Computed values

Q: What does DFT (r2SCAN) give for chkalovite Na<sub>2</sub>BeSi<sub>2</sub>O<sub>6</sub>?
A: The r2SCAN gap without the coupling is 5.59 eV.

Task: estimate the DFT (r2SCAN) result for CsNa<sub>3</sub>P<sub>4</sub>O<sub>12</sub>·4H<sub>2</sub>O (Imm2, No. 44).
Answer: r2SCAN gap without the coupling 5.89 eV

Task: estimate the DFT (r2SCAN) result for Rb<sub>2</sub>Li<sub>2</sub>TiS<sub>4</sub> (P4<sub>2</sub>/mcm, No. 132).
Answer: r2SCAN gap without the coupling 2.56 eV

Q: What does DFT (r2SCAN) give for Rb<sub>5</sub>AsS<sub>4</sub>F<sub>2</sub> (Amm2, No. 38)?
A: The r2SCAN gap without the coupling is 2.40 eV.

Task: estimate the DFT (r2SCAN) result for FrKAt<sub>2</sub> (R-3m, No. 166).
Answer: r2SCAN gap without the coupling 3.44 eV

Task: estimate the DFT (r2SCAN) result for hexagonal RbMgF3 (P63/mmc).
Answer: r2SCAN gap without the coupling 8.00 eV

Q: What does DFT (r2SCAN) give for C5H3N3 (P212121)?
A: The r2SCAN gap without the coupling is 3.51 eV.

Task: estimate the DFT (r2SCAN) result for CsK<sub>2</sub>TlCl<sub>4</sub> (P2/m, No. 10).
Answer: r2SCAN gap without the coupling 4.47 eV